Calculated properties

At the isotropic Eliashberg theory in r²SCAN level, antiperovskite La$_3$InO [Pm$\bar{3}$m, cubic] shows a T$_c$ (iso. Eliashberg, r2SCAN) of 0.0 K. In experiments on it, the superconducting temperature is 10 K (perovskite).
According to isotropic Eliashberg theory in r²SCAN, Pt$_2$PdSi [Cmcm, orthorhombic] has a T$_c$ (iso. Eliashberg, r2SCAN) of 0.2 K.
At the isotropic Eliashberg theory in r²SCAN level, Th$_2$AsTe [R$\bar{3}$m, rhombohedral] shows a T$_c$ (iso. Eliashberg, r2SCAN) of 0.3 K.
According to isotropic Eliashberg theory in r²SCAN, MgZr$_3$Zn$_4$ [I4/mmm, tetragonal] has a T$_c$ (iso. Eliashberg, r2SCAN) of 0.0 K.
According to isotropic Eliashberg theory in r²SCAN, Ti4SiN2 [Cmcm] has a T$_c$ (iso. Eliashberg, r2SCAN) of 0.6 K.
According to isotropic Eliashberg theory in r²SCAN, Cu$_8$Ga [I4/mmm, tetragonal] has a T$_c$ (iso. Eliashberg, r2SCAN) of 0.0 K.
According to isotropic Eliashberg theory in r²SCAN, Ba6PdAu2 [Pnnm] has a T$_c$ (iso. Eliashberg, r2SCAN) of 0.0 K.
At the isotropic Eliashberg theory in r²SCAN level, BaCaCd$_4$ [P6/mmm, hexagonal] shows a T$_c$ (iso. Eliashberg, r2SCAN) of 1.4 K.